Simulation summary

According to RPBE, AgLiF2 [R-3m, #166] (uniaxially strained by -1% along [1-100]) has an effective mass of electrons of 1.06 m₀.

At the GLLB-SC level, Cd4Mg2SeTe5 [Pmm2, #25] shows an effective mass of electrons of 0.15 m₀.

At the GLLB-SC level, Zn5Hg2CdS8 [Pm, #6] shows an effective mass of electrons of 0.18 m₀.

According to mBJ, Al6GaScN8 [C2/m, #12] has an effective mass of electrons of 0.80 m₀.

According to DFT-PBEsol, CaCO3 [Pnma, #62] (ε_biax = -0.8% in the (001) plane) (remark: doubtful: the differences between the cells may be largely numerical noise or rounding) has an effective mass of electrons of 1.31 m₀.

At the DFT (r2SCAN) level, arsenopyrite (FeAsS) (under biaxial strain of -4.5% in the (100) plane, other dimensions fixed) (remark: doubtful) shows an effective mass of electrons of 2.10 m₀.

According to WC, BaSrO2 [R-3m] (-3% biaxial strain in the (0001) plane) has an effective mass of electrons of 0.52 m₀.

According to PBE+D3(BJ), Li2H2OS [Pm, #6] (remark: doubtful) has an effective mass of electrons of 0.78 m₀.